Simulation summary

1. Be3Cd2Zn2Te7 (R3m): DFT-PBEsol formation enthalpy -0.31 eV/atom
2. Fe3Mn2 (Fmmm, no. 69), at 6 GPa: DFT-PBEsol DOS within ~0.2 eV of EF 1.324 states/eV per atom, spin polarization around the Fermi energy 43.35 %, highest spin moment of any atom 2.184 Bohr magnetons
3. In5N4P (R3m, no. 160), at 10 GPa: DFT-PBEsol (remark: without LO-TO splitting) maximum zone-center phonon frequency (no LO-TO splitting) 607 cm^-1
4. Ga3AgAs2Se2 (P-4m2, no. 115), on the lattice of AgAl3As2Se2: DFT-r2SCAN calculated band gap 0.44 eV
5. Al3GaGd (I4mm, no. 107): DFT-PBEsol DOS within ~0.2 eV of EF 0.550 states/eV per atom, spin polarization around the Fermi energy -19.51 %, highest spin moment of any atom 6.948 Bohr magnetons
6. MgBa3O4 (Pm-3m, no. 221): DFT-r2SCAN atomic volume 19.2 Å^3/atom
7. InAuPd (Imma, no. 74), on the lattice of NiAuIn: DFT-HSE06 DOS within ~0.2 eV of EF 0.259 states/eV per atom
8. Cs2RbAs (Fm-3m, no. 225): SevenNet-l3i5 (machine-learned potential) shear modulus (VRH average) 3.19 GPa, VRH Young's modulus 8.68 GPa, second-order elastic constant C11 11.45 GPa, second-order elastic constant C12 10.00 GPa, second-order elastic constant C44 7.50 GPa, polycrystalline Poisson's ratio ν (Hill average) 0.362